Calculated properties

Crystal  Symmetry  System  Method  Remark  Result  experiment
scheelite-type YVO4  -  point defect La_Y, 1 out of 4  HSE  -  calculated widest gap near the Fermi level 4.383 eV; calculated gap between filled and empty levels 4.383 eV  undoped YVO4 (I41/amd): band gap 3.8 eV
Al2 Ge1 S1  I-42d  point defect As_Ge, 1 out of 8  GGA-PBEsol  doubtful  net spin moment of the cell 0.347 μB; largest spin moment on one atom 0.004 μB  -
Ti4Ni2P3  Amm2  neutral Ti vacancy (site 2 of 3), 36-atom cell  OFR2  -  density of states within about 0.4 eV of the Fermi level 0.644 states/eV per atom  -
Bi2 Pd2 Sr1  P-1  point defect Pd_i^0, supercell size: 30 atoms, reference: pure elements  r2SCAN+D3(BJ)  -  formation energy 0.04 eV  -
Al5 As1 N1 P3  Imm2  (100)-oriented surface, 5.6 Å thick film  rMS-RPBEl  -  surface energy 0.90 J/m2  -
Mo1 S8 Ta2 Zr1  Pmm2  -  r²SCAN  -  density of states within about 0.4 eV of the Fermi level 0.354 states/eV per atom; spin polarisation near the Fermi level 17.22 %; largest spin moment on one atom 0.339 μB  -
Bi1 La2 Te1  R-3m  -  HSE  -  density of states within about 0.2 eV of the Fermi level 0.385 states/eV per atom; mean Fermi velocity 7.075 10⁵ m/s  -
Ag2 Cu1 Se4 Sn1  I-42m  point defect Se_Sn^0, supercell size: 32 atoms, reference: pure elements  HSE  doubtful: it includes the strain energy of another functional's geometry  formation energy 2.59 eV  -